Calculated properties

- Ni3RhPt2 (P4/mmm, No. 123): r2SCAN avg. Bader vol. (Ni) 10.1 Å3, avg. Bader vol. (Rh) 14.7 Å3, avg. Bader vol. (Pt) 16.2 Å3